First-principles data

Boltzmann equation in PET-MAD (on a structure that the potential relaxed and DFT didn't) run on BiGaAlTe2 (P3m1, trigonal), temperature: 300 finished: MLIP-BTE mean free path Λ50 at 50% thermal conductivity accumulation at 300 K = 48.3 nm
Boltzmann equation in PET-MAD (on a structure that the potential relaxed and DFT didn't) run on BeAuScS3 (P3m1, trigonal), temperature: 300 finished: MLIP-BTE mean free path Λ50 at 50% thermal conductivity accumulation at 300 K = 63.5 nm
Boltzmann equation in PET-OMat (on a structure that the potential relaxed and DFT didn't) run on PbB2O3F2 (P31m, trigonal), temperature: 300 finished: MLIP-BTE mean free path Λ50 at 50% thermal conductivity accumulation at 300 K = 11.7 nm
Boltzmann equation in PET-MAD (on a structure that the potential relaxed and DFT didn't) run on K2Mg(CO3)2 (R-3m, rhombohedral), temperature: 300 finished: MLIP-BTE mean free path Λ50 at 50% thermal conductivity accumulation at 300 K = 5.2 nm
Boltzmann equation in PET-OMAD (on a structure that the potential relaxed and DFT didn't) run on ZrOSe (P2_13, cubic), temperature: 300 finished: MLIP-BTE mean free path Λ50 at 50% thermal conductivity accumulation at 300 K = 32.3 nm
Boltzmann equation in PET-MAD (on a structure that the potential relaxed and DFT didn't) run on Na2ReTcN4 (P-6m2, hexagonal), temperature: 300 finished: MLIP-BTE mean free path Λ50 at 50% thermal conductivity accumulation at 300 K = 77.2 nm
Boltzmann equation in PET-MAD (on a structure that the potential relaxed and DFT didn't) run on BiTeCl (P6_3mc, hexagonal), temperature: 300 finished: MLIP-BTE mean free path Λ50 at 50% thermal conductivity accumulation at 300 K = 22.9 nm